Simulation summary

Calculations on YTa2Si2C (P4/mmm) (same cell size and shape as YMo2Si2C) with HSE06 hybrid DFT yield a calculated band gap of 0.00 eV.
Calculations on CuAl2AsS2 (I-4m2) with HSE06 hybrid DFT (remark: without LO-TO splitting) yield a highest Γ-point phonon frequency of 461 cm^-1.